Within PBEsol, a neutral In-on-Ga antisite in Li3InGa (R3m) (35-atom cell) is found to have a DOS near EF (about ±0.4 eV) of 0.192 states/eV per atom. Within revTPSS, the YSc4N5 (010) surface (Immm) (4.6 Å film) (remark: doubtful: it includes the strain energy of another functional's geometry) is found to have an E_surf of 1.23 J/m^2. the Ga3Al2P5 (11-20) surface (R3m) (7.7 Å film) was studied in PET-MAD-S 1.6 (machine-learned potential), where its E_surf equals 0.92 J/m^2. Within r2SCAN, LaAc (P4/mmm) (remark: doubtful) is found to have a VRH Poisson's ratio of 0.267, a transverse elastic wave velocity in the polycrystal of 1.317 km/s and an elastic-constant Debye temperature TD of 126.1 K. Within LDA, an atomically thin sheet of InGaSe2 (R3m) (4 layers) (remark: doubtful) is found to have a valence band maximum below the vacuum level of 5.82 eV. NiPdCo4S8 (F-43m) was studied in PET-OMat-S (machine-learned potential), where its maximum zone-centre vibrational frequency of the computational cell equals 411.6 1/cm and its enthalpy of mixing ΔH_mix from the I41/amd end members NiCo2S4 and PdCo2S4 equals 6.089 meV/atom. The neutral Pt vacancy in PtFe (C2/m) (32-atom cell, Fe-rich) was studied in PBEsol (remark: doubtful: it includes the strain energy of another functional's geometry), where its E_form equals 2.71 eV. Pb on the Cu site in CuAlTe2 (R-3m) (1 in 7) was studied in MACE-MPA-0 (machine-learned potential), where its substitution energy equals 0.00 eV.